Simulation summary

Q: What does r2SCAN give for the (001) surface of SrMoF6 (Fm-3m) (13.0 Å film) (remark: doubtful: the run may have ended in a false, metastable or unconverged electronic or spin state)?
A: The density of states within about 0.2 eV of the Fermi level is 0.565 states/eV per atom.

Q: What does DD-RSH-CAM give for Mn substituting for B in BN (F-43m) (1 in 27)?
A: The computed gap between filled and empty levels is 1.541 eV and the net spin moment of the cell is 4 μB.

Task: estimate the r2SCAN0 result for Al-site As in sodalite-type Al$_{6}$Ca$_{4}$O$_{13}$ (dopant: As, 8.33%).
Answer: computed widest gap near the Fermi level 5.457 eV and computed gap between filled and empty levels 5.457 eV

Q: What does PET-OMAD-S (machine-learned potential) give for a neutral Pd interstitial in Pd2Te3 (R-3m) (35-atom cell, Pd-rich)?
A: The formation energy is 0.0 eV.